Computed values

1. K3MoCl6 in P2_1/c, (001) facet: r2SCAN+U+rVV10 surface energy γ 0.3 J/m²
2. Zr2Zn3Ga in R-3m, (10-14) facet: r²SCAN surface energy γ 1.7 J/m²
3. Y2MgGe2 in P4/mbm, (310) facet: r²SCAN surface energy γ 1.3 J/m²
4. NbGaSi in Fdd2, (111) facet: r²SCAN surface energy γ 1.8 J/m²
5. K6CdTe4 in P6_3mc, (0001) facet: r²SCAN surface energy γ 0.3 J/m²
6. ordered BeSn0.5Si0.5P2 in I-4, (001) facet: r²SCAN surface energy γ 1.2 J/m²
7. Ag4As2O5 in Pnna, (001) facet: r²SCAN surface energy γ 0.1 J/m²
8. MoGa2 in Fddd, (111) surface: r²SCAN surface energy γ 1.5 J/m²
9. CdInAsTe in R3m, (01-15) facet: r²SCAN surface energy γ 0.5 J/m²
10. Mg2ZnS3 in Cc, (13-3) surface: r²SCAN surface energy γ 0.6 J/m²
11. BaAg2MnV2O8 in P-3, (11-20) facet: r2SCAN+U surface energy γ 0.7 J/m²
12. CePtSi2 in Cmcm, (001) facet: r²SCAN surface energy γ 1.2 J/m²
13. MgSb2O6 in P-31m, (0001) facet: r2SCAN+rVV10 (remark: may be polar) surface energy γ 2.2 J/m²
14. La7Ta8SbO8N16 in P1, (01-1) facet: r²SCAN surface energy γ 1.4 J/m²
15. ScZr2Ga2 in P4/mbm, (201) facet: r²SCAN surface energy γ 1.7 J/m²
16. ordered ZnTe0.75Se0.25 in P-43m, (110) facet: r2SCAN+rVV10 surface energy γ 0.4 J/m²